Calculated properties

Formula; Space group; Method; Calculated Eg (direct) [eV]
InVO4; Cmmm; WC; 0.604